DFT results

At the DFT-PBE level, the (001) facet of tetragonal sodium tetrathiostannate (Na4SnS4) in P-421c, No. 114 (3.5 Å thick film) shows an electron affinity of 3.5 eV.

According to DFT-PBEsol, the (010) facet of orthorhombic ordered PbS0.8Se0.2 in Immm, No. 71 (11.9 Å thick film) has an electron affinity of 3.4 eV.